DFT results

DFT (PBEsol) run on ordered Zn0.25Cd0.75S [No. 215] finished: transverse speed of sound in a polycrystal = 2.099 km/s, elastic Debye temperature = 246.2 K
PET-OMAD-S (machine-learned potential) run on Sc2NiPd [No. 225] finished: transverse speed of sound in a polycrystal = 2.487 km/s, elastic Debye temperature = 327.2 K
DFT (PBEsol) run on ordered Mg0.25Cd0.75O [No. 221] finished: transverse speed of sound in a polycrystal = 2.856 km/s, elastic Debye temperature = 412.0 K
DFT (PBEsol) run on ZnO [F-43m] finished: transverse speed of sound in a polycrystal = 2.633 km/s, elastic Debye temperature = 387.9 K; vs measured: ZnO (wurtzite, P63mc): Debye temperature = 416 K (extrapolated to 0 K); ZnO (zincite, P63mc): transverse speed of sound = 2.95 km/s
DFT (PBEsol) run on CuAu-ordered GaP0.5As0.5 [No. 115] finished: transverse speed of sound in a polycrystal = 3.171 km/s, elastic Debye temperature = 377.4 K
DFT (PBEsol) run on wurtzite AlN [No. 186] finished: transverse speed of sound in a polycrystal = 6.077 km/s, elastic Debye temperature = 918.9 K; vs measured: transverse speed of sound = 6.27 km/s (ceramic, hot pressed, 1% porosity), Debye temperature = 1150 K (wurtzite)
PET-OMAD-S (machine-learned potential) run on Y3ScNi4Bi4 [No. 215] finished: transverse speed of sound in a polycrystal = 2.425 km/s, elastic Debye temperature = 289.2 K
DFT (PBEsol) run on ordered LiBr0.5Cl0.5 [No. 123] finished: transverse speed of sound in a polycrystal = 2.665 km/s, elastic Debye temperature = 334.8 K
PET-OMAD-S (machine-learned potential) run on w-BN finished: transverse speed of sound in a polycrystal = 10.12 km/s, elastic Debye temperature = 1831 K; vs measured: transverse speed of sound = 11450 m/s (wurtzite, orientational average, inelastic X-ray scattering), Debye temperature = 1460 K (w-BN (wurtzite))
DFT (PBEsol) run on Sn3PbSe4 [Pm-3m] finished: transverse speed of sound in a polycrystal = 2.110 km/s, elastic Debye temperature = 233.7 K
PET-OMAD-S (machine-learned potential) run on ordered BaTe0.5Se0.5 [No. 123] finished: transverse speed of sound in a polycrystal = 1.873 km/s, elastic Debye temperature = 183.4 K
PET-OMAD-S (machine-learned potential) run on YSc3Ni4Bi4 [No. 215] finished: transverse speed of sound in a polycrystal = 2.514 km/s, elastic Debye temperature = 305.6 K
DFT (PBEsol) run on GaB2N2P [No. 119] finished: transverse speed of sound in a polycrystal = 6.132 km/s, elastic Debye temperature = 949.5 K
DFT (PBEsol) run on B2NP [No. 156], uniaxial strain ∥ [1-100]: +1.6% finished: transverse speed of sound in a polycrystal = 7.648 km/s, elastic Debye temperature = 1214 K
DFT (PBEsol) run on ordered Ba0.25Ca0.75S [No. 221] finished: transverse speed of sound in a polycrystal = 3.316 km/s, elastic Debye temperature = 373.3 K
DFT (PBEsol) run on SiGe [Pmma], -1.5% biaxial strain in the (001) plane finished: transverse speed of sound in a polycrystal = 3.771 km/s, elastic Debye temperature = 451.8 K
DFT (PBEsol) run on GaBP2 [No. 156], ε_biax = +1% in the (0001) plane finished: transverse speed of sound in a polycrystal = 4.599 km/s, elastic Debye temperature = 602.1 K
DFT (PBEsol) run on ordered In0.25Ga0.75P [No. 115] finished: transverse speed of sound in a polycrystal = 3.256 km/s, elastic Debye temperature = 388.3 K
DFT (LDA) run on ordered AlP0.75As0.25 [No. 160] finished: transverse speed of sound in a polycrystal = 4.062 km/s, elastic Debye temperature = 491.2 K
PET-OMAD-S (machine-learned potential) run on Cu3Rh [No. 221] finished: transverse speed of sound in a polycrystal = 2.358 km/s, elastic Debye temperature = 345.5 K
DFT (PBEsol) run on chalcopyrite GaAlAs2 [I-42d] finished: transverse speed of sound in a polycrystal = 3.029 km/s, elastic Debye temperature = 353.2 K
PET-OMAD-S (machine-learned potential) run on NbMo3 [Fm-3m] finished: transverse speed of sound in a polycrystal = 2.857 km/s, elastic Debye temperature = 380.9 K
PET-OMAD-S (machine-learned potential) run on Mg2AgAuSb2 [No. 115] finished: transverse speed of sound in a polycrystal = 1.578 km/s, elastic Debye temperature = 187.6 K
PET-OMAD-S (machine-learned potential) run on ordered CdTe0.75S0.25 [No. 215] finished: transverse speed of sound in a polycrystal = 1.482 km/s, elastic Debye temperature = 157.2 K